Simulation summary

Crystal	Symmetry	Method	Remark	Result	experimental value
potassium sodium aluminum fluoride K$_2$NaAlF$_6$	Fm$\bar{3}$m	r²SCAN	-	density ρ 3.04 g/cm^3; signed distance to the hull of all other phases (positive above) -47 meV/atom; cohesive energy per atom 4.64 eV per atom	density = 2.99 g/cm³ (elpasolite, given as specific gravity)
CuMnO2	C2/m	LDA+U, by the generalised Bloch theorem	-	GBT spin-spiral energy gain ΔE vs. the lowest collinear state 0.0 meV per magnetic atom	-
delta-Al(OH)$_3$	-	HSE	-	calculated bandgap 7.98 eV	-
YBi(BO$_3$)$_2$(01$\bar{1}$2) slab	R$\bar{3}$	r²SCAN	perhaps lowered by a distortion	surface energy per unit area 0.73 J/m²	-
intermetallic Ti$_5$VFe$_4$	P4/mmm	r²SCAN	-	net spin moment 0.00 μ_B/atom	-
intermetallic Li$_3$AuBi	R3m	r²SCAN	-	density ρ 7.57 g/cm^3; signed distance to the hull of all other phases (positive above) 110 meV/atom; cohesive energy per atom 2.53 eV per atom; electronic DOS g(E$_F$) 0.29 per eV per atom	-
Li4Y3VO8	C2	r²SCAN+U	-	largest site-resolved magnetic moment 1.56 Bohr magnetons; saturation magnetization 0.00 T; min(E$_{non}$-FM) − E$_{FM}$ -2 meV per magnetic atom	-
barium vanadium oxide Ba$_3$V$_2$O$_7$	I4/mmm	r²SCAN+U	-	volume per atom 14.0 Å^3/atom	-